formula; space group; functional; minimum tantalum–palladium bond distance d_min [Å]; shortest Pd–Pd bond length [Å]; minimum palladium–zinc bond distance d_min [Å]
Ta2Pd9Zn; P4/mmm; r2SCAN meta-GGA; 2.67; 2.75; 2.77